r2SCAN+U shifted to the HSE06 gap predicts that Ni₂Pd₃O₈ (space group C2/m, No. 12) has a refractive index at 589 nm (at 11° from a) of 2.96, a refractive index at 589 nm (along b) of 3.13 and a refractive index at 589 nm (at 19° from c) of 3.19.
r2SCAN+rVV10 predicts that C₄H₆CdClN₂O₄P (space group P1̄, No. 2) has a quadrupole coupling size (Cl) of 12.4 MHz and a highest NQR line (Cl) of 6.93 MHz.
r2SCAN meta-GGA gives Hf2TaCo2 (space group Immm) a plasma frequency of 3.82 eV, a rms Fermi velocity of 3.22 ×10⁵ m/s, a resistivity times mean free path of 11.6 ×10⁻¹⁶ Ω m², a lowest plasma frequency of 3.73 eV, a highest plasma frequency of 3.99 eV and a resistivity times mean free path along best axis of 11.0 ×10⁻¹⁶ Ω m².
r2SCAN meta-GGA gives Zr₂NiIr₃Si₄ (space group P4̄m2, No. 115) a states at the Fermi level per eV per atom of its element (Zr 4d) of 0.69, a states at the Fermi level per eV per atom of its element (Ni 3d) of 0.48, a states at the Fermi level per eV per atom of its element (Ir 5d) of 0.36 and a states at the Fermi level per eV per atom of its element (Si 3p) of 0.22.
r2SCAN meta-GGA predicts that CuZnRuO4 (space group Imma) has a magnetisation of 0.15 T and a spin polarisation at Fermi level of -100 %.
r2SCAN meta-GGA predicts that Ti₆Rh₅Cu (space group Immm, No. 71) has a mean Bader basin volume (Ti) of 9.8 Å³, a mean Bader basin volume (Rh) of 20.3 Å³ and a mean Bader basin volume (Cu) of 15.2 Å³.
r2SCAN meta-GGA predicts that Zr₃NiPt₂ZnGa₂ (space group Amm2, No. 38) has a states at the Fermi level of 0.38 per eV per atom.
r2SCAN meta-GGA gives La₂ScAu₃Al₄ (space group P4̄m2, No. 115) a unscreened plasma energy of free electrons of 3.54 eV, a least unscreened plasma energy over polarisations of 2.23 eV, a lowest plasmon of 13.15 eV, a plasmonic quality −ε1/ε2 at 633 nm of 0.23, a sunlight absorbed by an opaque piece of 42 % and a daylight through a 10 nm film of 29 %.